Computed values

Calculations on a chromium-on-hafnium substitution (Cr_Hf) in baddeleyite-type hafnium(IV) oxide (net spin 3 μB at charge -1 and 4 μB at charge -2) with hybrid DFT (HSE06) (remark: one vibration describes it poorly; the host also self-traps holes; from an extrapolated curve; such barriers missed their lab check, and real ones can be far lower) yield a classical hole capture barrier at charge -2 from the configuration coordinate diagram of 2.32 eV.